ScCuSn (P6<sub>3</sub>mc, no. 186) by DFT (r2SCAN) → energy of formation -0.6 eV per atom
LiBeF3 (R-3) by r²SCAN+rVV10 → energy of formation -3.3 eV per atom [measured: LiBeF3 (phase not stated): formation enthalpy = -394.8 kcal/mol, or -3.424 eV/atom (298 K)]
SbTe<sub>3</sub> (P-3m1, no. 164) by optB86b-vdW → energy of formation 0.0 eV per atom
α-ZrNCl by vdW-DF-cx → energy of formation -2.0 eV per atom
CaLaPb (I4/mmm, no. 139) by DFT-PBEsol → energy of formation -0.5 eV per atom
KBeSb (P-6m2) by DFT (r2SCAN) → energy of formation -0.4 eV per atom
NaMg2Sb2 (P-3m1), no spin by DFT (r2SCAN) → energy of formation -0.5 eV per atom
CsSb(PO<sub>4</sub>)<sub>2</sub> (R-3, no. 148) by DFT (r2SCAN) → energy of formation -2.2 eV per atom